When Chevrel-phase Mo₆YSe₈ (cell and coordinates from the r²SCAN meta-GGA) is calculated with PBEsol + Boltzmann transport with a constant mean free path (remark: the same calculation in r2SCAN missed its lab check; the mean Hall coefficient's sign depends on the scattering that is assumed; so anisotropic that a polycrystal's value can lie far from the mean), the Hall carrier concentration n_H at 295 K (from the magnitude of the mean R_H) is 1.63 ×10²² cm⁻³ and the carrier Hall mobility normalised to a mean free path of 1 nm at 295 K is 0.747 cm2/V·s.
We ran LAK + Boltzmann transport with a constant mean free path on In₄NiCa (space group Cmcm) (relaxed using the r2SCAN functional, a the shortest axis and b the longest) (remark: the same calculation in r2SCAN missed its lab check) and found that its Hall carrier concentration n_H at 295 K (from the magnitude of the mean R_H) is 3.20 ×10²² cm⁻³ and its carrier Hall mobility normalised to a mean free path of 1 nm at 295 K is 1.19 cm2/V·s.
We ran LAK + Boltzmann transport with a constant mean free path on MoAl₅ (space group R3̄c) (cell and coordinates from the r²SCAN meta-GGA) (remark: the same calculation in r2SCAN missed its lab check) and found that its Hall carrier concentration n_H at 295 K (from the magnitude of the mean R_H) is 1.62 ×10²² cm⁻³ and its carrier Hall mobility normalised to a mean free path of 1 nm at 295 K is 1.79 cm2/V·s.
When Al2NiSc (space group Cmcm) (r2SCAN structure, axes a < c < b) is calculated with r²SCAN + Boltzmann transport with a constant mean free path (remark: this method missed its lab check; so anisotropic that a polycrystal's value can lie far from the mean), the Hall carrier concentration n_H at 295 K (from the magnitude of the mean R_H) is 2.75 ×10²² cm⁻³ and the carrier Hall mobility normalised to a mean free path of 1 nm at 295 K is 1.43 cm2/V·s.
When RbHg2 (space group Imma) (r2SCAN structure, axes a < b < c) is calculated with HSE06 + Boltzmann transport with a constant mean free path (remark: the same calculation in r2SCAN missed its lab check), the Hall carrier concentration n_H at 295 K (from the magnitude of the mean R_H) is 3.03 ×10²² cm⁻³ and the carrier Hall mobility normalised to a mean free path of 1 nm at 295 K is 0.945 cm2/V·s.
When Heusler AlTaNi₂ (cell and coordinates from the r²SCAN meta-GGA) is calculated with r²SCAN + Boltzmann transport with a constant mean free path (remark: this method missed its lab check; the lattice has imaginary phonons at 295 K in one or more functionals), the Hall carrier concentration n_H at 295 K (from the magnitude of the mean R_H) is 2.23 ×10²² cm⁻³ and the carrier Hall mobility normalised to a mean free path of 1 nm at 295 K is 2.33 cm2/V·s.
We ran r²SCAN + SOC + Boltzmann transport with a constant mean free path on monoclinic cobalt diantimonide (space group P2₁/c) (geometry optimized at the r²SCAN level, axis convention b < a < c) (remark: the same calculation in r2SCAN missed its lab check; its Fermi surface is small, so slight doping could change this greatly) and found that its Hall carrier concentration n_H at 295 K (from the magnitude of the mean R_H) is 0.0965 ×10²² cm⁻³ and its carrier Hall mobility normalised to a mean free path of 1 nm at 295 K is 3.99 cm2/V·s.
When ThCr2Si2-type Ni₂BaAs₂ (cell and coordinates from the r²SCAN meta-GGA) is calculated with r²SCAN + Boltzmann transport with a constant mean free path (remark: this method missed its lab check; the bands' parts of the mean Hall coefficient nearly cancel, so unequal scattering could change even its sign; so anisotropic that a polycrystal's value can lie far from the mean), the Hall carrier concentration n_H at 295 K (from the magnitude of the mean R_H) is 14.6 ×10²² cm⁻³ and the carrier Hall mobility normalised to a mean free path of 1 nm at 295 K is 0.366 cm2/V·s.
We ran r²SCAN + Boltzmann transport with a constant mean free path on Nb₅Sb₄ (space group I4/m) (cell and coordinates from the r²SCAN meta-GGA) (remark: this method missed its lab check) and found that its Hall carrier concentration n_H at 295 K (from the magnitude of the mean R_H) is 1.13 ×10²² cm⁻³ and its carrier Hall mobility normalised to a mean free path of 1 nm at 295 K is 2.22 cm2/V·s.
We ran HSE06 + Boltzmann transport with a constant mean free path on Hf3Ge2 (space group P4/mbm) (r2SCAN structure) (remark: the same calculation in r2SCAN missed its lab check) and found that its Hall carrier concentration n_H at 295 K (from the magnitude of the mean R_H) is 3.75 ×10²² cm⁻³ and its carrier Hall mobility normalised to a mean free path of 1 nm at 295 K is 1.01 cm2/V·s.
We ran r²SCAN + Boltzmann transport with a constant mean free path on La4C2Cl5 (space group Immm) (r2SCAN structure, axes a < b < c) (remark: this method missed its lab check; without dispersion, so weakly bound layers or chains may lie too far apart; may not be converged; so anisotropic that a polycrystal's value can lie far from the mean; numerically unsure, as it hardly conducts in one direction) and found that its Hall carrier concentration n_H at 295 K (from the magnitude of the mean R_H) is 1.09 ×10²² cm⁻³.
When Pb₅Rh₄ (space group Fmmm) (crystal structure from r²SCAN, cell edges a, b, c in order of increasing length) is calculated with LAK + Boltzmann transport with a constant mean free path (remark: the same calculation in r2SCAN missed its lab check), the Hall carrier concentration n_H at 295 K (from the magnitude of the mean R_H) is 2.08 ×10²² cm⁻³ and the carrier Hall mobility normalised to a mean free path of 1 nm at 295 K is 1.12 cm2/V·s.